DFT results

We ran r2SCAN+D3(BJ) on 3R-MoS2 ([0001] axis strained uniaxially by +3%) and found that its energy relative to the unstrained cell is 1.698 meV/atom and its uniaxial stress, positive in tension is 1.158 GPa.